1. SiH2N(CH3)2_ad → SiHN(CH3)2_ad + H_ad on the (010) facet of ScSi terminated by both Sc and Si (axis lengths c < a < b): harmonic transition-state theory on optB88-vdW//rev-vdW-DF2 (remark: the same calculation in rev-vdW-DF2 missed its lab check on barriers; the program warned about an electronic state) log10 of the forward rate constant in s⁻¹ (200 °C) 9.2, log10 of the forward rate constant in s⁻¹ (300 °C) 9.7, log10 of the forward rate constant in s⁻¹ (400 °C) 10.1, log10 of the backward rate constant in s⁻¹ (300 °C, per site at unit coverages) 8.3
2. Al solute at the Σ5 (310)[001] STGB in bcc Mo, solute coverage of 1.27 nm⁻²: RPBE (remark: the same calculation in r2SCAN missed its lab check) segregation energy from its most stable site in bulk Mo (negative if bound) (most stable site) -0.12 eV
3. low-density a-InGaZnO4 model with ρ = 5.24 g·cm⁻³, hydroxyl's O at interstitial H (charge -1; with two electrons trapped on metals): HSE06 on r2SCAN geometries (remark: such values missed their lab check; a learned potential made the glass; some sites may ionize in a larger cell; some sites aren't minima in HSE06; most sites include a lasting rearrangement of the glass; most sites are probably less stable than at charge +1) size of the quadrupole coupling C_Q of ¹⁷O (mean over the 3 sites where it's bonded to 3 In) 5.51 MHz, size of the quadrupole coupling C_Q of ¹⁷O (mean over the 6 sites where it's bonded to 1 In and 1 Ga) 6.25 MHz, size of the quadrupole coupling C_Q of ¹⁷O (mean over the 6 sites where it's bonded to 1 In and 1 Zn) 6.59 MHz, size of the quadrupole coupling C_Q of ¹⁷O (mean over the 3 sites where it's bonded to 1 In and 2 Zn) 5.88 MHz
4. rhodium aluminide (Pm-3m), V_Al–B complex: r2SCAN+rVV10 on rescaled r2SCAN geometries (remark: not checked against measurements) log10 of the vacancies per host atom needed to trap half of the B (100 °C) -42.1, log10 of the vacancies per host atom needed to trap half of the B (400 °C) -23.9, log10 of the vacancies per host atom needed to trap half of the B (800 °C) -15.5
5. m-zirconium(IV) oxide, O vacancy, O site with Zr coordination number 4 and average bond distance 2.21 Å, supercell moment 1 μB for charge +1, 0 μB for charge 0, metastable atomic arrangement for charge +1: HISS + one-dimensional multiphonon theory with HSE06 coupling (remark: other routes probably dominate; near or past the s-wave limit, so it only shows fast capture; such values missed their lab check badly, and real capture can be far faster) direct multiphonon capture cross-section at 300 K (electron capture at charge +1) 9.2e-16 cm²
6. tantalum(III) nitride (P-6m2), WC structure, sheared on the (0001) plane in the [2-1-10] direction, all other stresses zero: r2SCAN strain energy (at 1.4% shear strain) 1.7 meV/atom, strain energy (at 3.5% shear strain) 10.3 meV/atom, strain energy (at 7% shear strain) 40.6 meV/atom, strain energy (at 10.5% shear strain) 89.3 meV/atom, strain energy (at 14% shear strain) 154.0 meV/atom
7. amorphous phase of As2Se3, reaction As-Se + H2O → As-OH + H-Se of one molecule with one As-Se bond, in the reactant complex for cleavage of one typical As–Se bond (length 2.5 Å, As–Se–As angle 88°, As center bound to 3 Se, departing Se to 2 As): r2SCAN+rVV10 (remark: a learned potential made the glass) distance from the attacked As to the leaving Se 2.46 Å, distance from the attacked As to the molecule's O 2.74 Å, distance from the molecule's O to the transferred H 0.98 Å, distance from the leaving Se to the transferred H 5.51 Å
8. α-cristobalite SiO2(101) with 4.9 single silanols per nm², reaction O-Hf(OMe)3* + H2O + H2O → O-Hf(OH)(OMe)2* + MeOH + H2O (co-reactant's ligand exchange; following O-H* + Hf(OMe)4 → O-Hf(OMe)3* + MeOH; the grafted Hf is bonded to one O and one OH of the surface), 1.63 nm² cell: r2SCAN+rVV10 lower bound on the transition state's imaginary frequency 714 cm-1
9. a free-standing (0001) film of 4 cation layers cut from hexagonal (P-3m1) La2O3, indexed on a 3.9 × 3.9 × 6.1 Å cell, at +2% biaxial strain, bare: HSE06 on r2SCAN+rVV10 geometries (remark: not checked against measurements) surface energy (mean of both faces, relative to the equally strained crystal) 0.82 J/m², energy relative to the bulk hexagonal (P-3m1) phase without strain 386.3 meV per cation, energy of the equally strained crystal that it was cut from relative to the bulk hexagonal (P-3m1) phase without strain 30.4 meV per cation, magnitude of the difference between its faces' vacuum levels 0.00 eV
10. Ge4Se3S (P-1), interstitial F, an ordered alloy: r2SCAN+rVV10 Bader charge of the F atom (defect charge +1) -0.75 e, Bader charge of the F atom (defect charge -1) -0.80 e
11. W (Im-3m), interstitial Br, under 1 bar each of HBr and H2, if no compound forms: r2SCAN+rVV10 on rescaled r2SCAN geometries (remark: not checked against measurements; the small cell strains the interstitial, raising its energy) log10 of the solubility in Br atoms per host atom (100 °C) -166.2, log10 of the solubility in Br atoms per host atom (400 °C) -94.2, log10 of the solubility in Br atoms per host atom (800 °C) -60.8
12. [TiO(C2H4NO2)(OH)2(H2O)]⁻(aq), distorted octahedral, singlet, ligand bound by 1 amine N and 1 carboxyl O; ligand, in any protonation state: glycinate: B3LYP-D4/C-PCM with no outer waters bond length from Ti to the ligand's carboxyl O 2.121 Å, bond length from Ti to the ligand's amine N 2.280 Å, bond length from Ti to oxo 1.668 Å, bond length from Ti to hydroxide 1.921 Å, bond length from Ti to water 2.623 Å
13. Ga-doped wurtzite Al0.67Sc0.33N with Ga on 16.7% of cation sites, (0001) film, -1% biaxial strain, one Al24Sc16Ga8N48 SQS: r2SCAN (remark: not checked against measurements) lattice constant a 3.240 Å, lattice constant c 5.123 Å
14. clean (111) surface of copper, reaction [C6H5S]* + RuO4 → [C6H5S]ORuO3* at a full inhibitor layer of benzenethiol (bound by PhSH → C6H5S* + ½ H2; 5.4 per nm²), less one molecule per cell,, slab cell with a surface area of 1.48 nm²: r2SCAN+rVV10 (remark: not checked against measurements; the top may be a constrained point on the way into the layer) transition-state energy (relative to the separated reactants) -0.26 eV
15. Ir65C35 in the amorphous state, quenched from the melt, no thermal motion: r2SCAN + Kubo-Greenwood on PBEsol geometries (remark: this method missed its lab check on glasses; some light atoms bonded to each other; a learned potential made the glass) residual resistivity 166 μΩ cm
16. amorphous HfO2 with 6.7×10¹⁴ OH/cm², reaction [C5H7O2]* + Hf(MeCp)2Me(OMe) → Me* + [C5H7O2]Hf(MeCp)2(OMe)* (Hf(MeCp)2Me(OMe) = methoxo(methyl)bis(methylcyclopentadienyl)hafnium) at a full inhibitor layer of acetylacetone (enol) (bound by Hacac + OH* → C5H7O2* + H2O; 3.3 per nm²), 1.19 nm² slab cell, gas phase at 10 Pa: transition-state theory on ωB97M-V//r2SCAN+rVV10 (remark: not checked against measurements; an unconfirmed saddle; one patch of a glass that a learned potential made; with estimated vibrations) Arrhenius activation energy of the reaction from the adsorbed state (250 °C) 2.06 eV, log10 of the rate constant of the reaction from the adsorbed state in s⁻¹ (250 °C) -9.0, log10 of the forward rate per site in s⁻¹, ignoring the reverse reaction (250 °C) -16.5
17. Al(CH3CH(CH2)CH3)2* → Al(CH3CH(CH2)CH3)* + CH3CH(CH2)CH3* on the Al/Sc-terminated Al3Sc(111) surface: r2SCAN+rVV10//rev-vdW-DF2 (remark: the same calculation in rev-vdW-DF2 missed its lab check) activation barrier from the adsorbed reactant 0.83 eV
18. gas-phase dissociative ionization e⁻ + GeMe3(NHtBu) → GeMe2(NHtBu)⁺ + CH3 + 2 e⁻: r2SCAN-D4//ωB97X-D3(BJ) (remark: not checked against measurements) thermochemical threshold energy at 0 K 8.73 eV
19. perovskite CaTiO3 with 3 Zr for Ti in 8 formula units, one quasi-random cell, stress-free, space group P1, pseudocubic axes a ≤ b ≤ c: LDA (remark: the same calculation in PBEsol on the r2SCAN+rVV10 structure missed its lab check) optical permittivity along a 5.48, optical permittivity along b 5.52, optical permittivity along c 5.49
20. amorphous Ga-Zn oxide (Ga:Zn = 2:1), O atom (neighbours Ga at 1.83 Å (which has 3 O), Ga at 1.86 Å (4 O), Zn at 2.07 Å (4 O); 2.69 Å from the defect) at an O vacancy (charge +1; the missing O was bonded to 3 Ga; nearest metals Ga at 1.6 Å, Ga at 1.9 Å, Ga at 2.2 Å, Zn at 3.4 Å and Ga at 3.5 Å): r2SCAN (remark: a learned potential made the glass; this form is never the stable one in HSE06) net s spin on the atom (in its PAW sphere) 0.005 electrons, net p spin on the atom (in its PAW sphere) 0.077 electrons
21. Ru2Al3 (I4/mmm), Al on Ru's site paired with one Ru vacancy: PBEsol (remark: not checked against measurements; uses lower magnetic states in which it wasn't relaxed) binding energy (positive if they attract) (Ru vacancy and Al on Ru's site) 0.30 eV
22. titanium disilicide (Fddd), 0.2 at.% Si-rich, lattice parameters ordered a < b < c: r2SCAN + transition-state theory with r2SCAN vibrations (remark: this method missed its lab check on diffusion in compounds; leaves out a mechanism that could be faster; a lower path may exist) Arrhenius activation energy at 300 °C of the net-transport (not tracer) diffusivity of Ti (along c) 4.30 eV, log10 of the net-transport (not tracer) diffusivity of Ti in cm²/s at 100 °C (along c) -60.0, log10 of the net-transport (not tracer) diffusivity of Ti in cm²/s at 300 °C (along c) -39.8, log10 of the net-transport (not tracer) diffusivity of Ti in cm²/s at 400 °C (along c) -34.2, prefactor of the net-transport (not tracer) diffusivity of Ti (along c) 0.01 cm²/s, activation volume of the net-transport (not tracer) diffusivity of Ti (along c) 1.31 atomic volumes
23. CoAl(110)/w-AlN(0001)/CoAl(110) heterostructure under short-circuit boundary conditions, film thickness 8 cation planes, CsCl-structured CoAl strained in-plane to match the film, atomically sharp interfaces, single-domain state: PBEsol on r2SCAN+rVV10 geometries (remark: not checked against measurements) out-of-plane electric field in the film (negative if it opposes the polarization) 2.7 MV/cm
24. the aqueous reaction HF + Zn(OH)(OZn(OH)(H2O)2)(H2O)2 → ZnF(OH)(H2O)2 + Zn(OH)2(H2O)2, undissociated molecules at 1 mol/L in pure water, no explicit solvent: ωB97M-V/C-PCM//B3LYP-D4 (remark: checked against only a few measurements) Gibbs energy of reaction at 25 °C 21.1 kJ/mol
25. Si-O scission by H3PO4 (aqueous, HSQ cluster model SiH(OSiH3)2-OSiH3), 3 additional explicit H₂O, etchant at 1 mol L⁻¹, associative reaction path: PBE0-D3(BJ)/SMD//B3LYP-D4 (remark: this method missed its lab check) Gibbs energy barrier at 25 °C (largest rise from the reactants or any minimum reached first) 73.9 kJ/mol, log10 of the Eyring rate per bond in s⁻¹ (25 °C, 1 mol/L of etchant) -0.2
26. oxygen vacancy near the SiO2/Si(001) interface, at a depth of 5.4 Å in amorphous SiO2 from interface 2, 2-fold coordinated by Si: HSE06 (remark: one site in one model; shallow levels aren't counted) stable charge across the gap of Si 0.00 e
27. the reaction Si3H8* → SiH3SiH2SiH2* + H* on Ni-terminated δ-Ni2Si(100) (axes b < a < c): harmonic transition-state theory on rev-vdW-DF2 (remark: this method missed its lab check on barriers; the barrier may be too low, as DFT didn't follow the whole path; it probably has a faster way to split) log10 of the reaction probability per collision from the gas (300 °C) 0.0
28. amorphous indium gallium zinc oxide with an atomic ratio of In:Ga:Zn = 1:1:2, O atom (bonded to 2 Ga and 1 Zn; 3.50 Å from the defect) at an O vacancy holding two H (charge +2; as one H on metal and a hydroxyl; the missing O was bonded to 1 In and 3 Zn; nearest metals Zn at 2.0 Å, Zn at 2.0 Å, In at 2.1 Å, Zn at 2.4 Å and Zn at 3.6 Å): r2SCAN (remark: such values missed their lab check; a learned potential made the glass) quadrupole coupling C_Q of ¹⁷O -3.88 MHz, field-gradient asymmetry η 0.36
29. LaPtGe (I41md), r2SCAN structure: HSE06 + Boltzmann transport with a constant relaxation time (remark: the same calculation in r2SCAN missed its lab check on Hall coefficients for a constant mean free path) ordinary weak-field Hall coefficient at 295 K (negative if electron-like) (field along a) 4.52 ×10⁻¹⁰ m³/C, ordinary weak-field Hall coefficient at 295 K (negative if electron-like) (field along c) 0.382 ×10⁻¹⁰ m³/C, ordinary weak-field Hall coefficient at 295 K (negative if electron-like) (averaged over directions) 3.14 ×10⁻¹⁰ m³/C
30. Ru(0001)-p(2×2)-O (θ = 1/4, hcp sites), C atom (in C4H10Ga; bonded to 3 H and C; one of 2 alike) of reacted GaEt3 (split into C4H10Ga (on Ru) and C2H5 (on Ru)), surface coverage 0.99 nm⁻²: r2SCAN ΔSCF on r2SCAN+rVV10 geometries (remark: its lab check passed, but had no case like this; other products may be lower) core-level C 1s binding energy (from the Fermi level, calibrated to one measured line) 284.10 eV
31. 2H-WS2 (P63/mmc) with As on 1% of the S sites (3.7×10²⁰ cm⁻³), bulk layered crystal, periodic array of neutral dopants, at the undoped r2SCAN+rVV10 lattice, no spin-orbit coupling: LAK on r2SCAN+rVV10 geometries (remark: the same calculation in HSE06 missed its lab check) optical effective mass (undoped host with as many holes in rigid bands) 0.692 m_e, unscreened plasma energy (undoped host with as many holes in rigid bands) 0.856 eV
32. amorphous Ga-Zn-O with Ga:Zn = 1:2, O atom (bonded to 4 Zn; to 1 Ga and 3 Zn without the defect; 2.36 Å from the defect) at an O vacancy holding one H (charge -1; as H on metal; the missing O was bonded to 1 Ga and 3 Zn; nearest metals Zn at 1.5 Å, Zn at 1.6 Å, Zn at 1.8 Å, Zn at 2.0 Å and Zn at 3.3 Å): HSE06 on r2SCAN geometries (remark: such values missed their lab check; a learned potential made the glass; metals trap two of the electrons, and in HSE06 such forms are almost never as stable as charge +1) quadrupole coupling C_Q of ¹⁷O -1.66 MHz